compound	space group	theory	result
MoCo3Ga2	P4/mmm	DFT-r2SCAN	elastic modulus c11 271 GPa; elastic modulus c12 85.0 GPa; elastic modulus c13 150 GPa; elastic modulus c33 253 GPa; elastic modulus c44 142 GPa; elastic modulus c66 113 GPa
Sr3Al2P4	Pnnm	r2SCAN+rVV10	elastic modulus c11 58.2 GPa; elastic modulus c12 40.0 GPa; elastic modulus c13 32.5 GPa; elastic modulus c22 117 GPa; elastic modulus c23 36.2 GPa; elastic modulus c33 123 GPa
Hf3NiIr2Al3	P-62m	DFT-r2SCAN	elastic modulus c11 281 GPa; elastic modulus c12 115 GPa; elastic modulus c13 150 GPa; elastic modulus c33 204 GPa; elastic modulus c44 121 GPa
Sr2Pd5Zn5	Pmmm	DFT-r2SCAN	elastic modulus c11 182 GPa; elastic modulus c12 75.2 GPa; elastic modulus c13 78.4 GPa; elastic modulus c22 132 GPa; elastic modulus c23 58.2 GPa; elastic modulus c33 126 GPa